First-principles data

Within PBE+D3(BJ), WPI (P-6m2) is found to have a mass density of 9.610 g/cm³, a mean nearest-neighbour (NN) spacing of 2.621 Å, an a-axis lattice constant of 3.340 Å, a unit-cell edge length c of 12.22 Å and a mean distance between the iodine site and the 3 closest atoms of 2.804 Å.